Simulation summary

TaZr2Li2N5 in C2 / r2SCAN / mass per unit volume: 6.67 g/cc / cohesive energy (E_coh): 6.16 eV atom⁻¹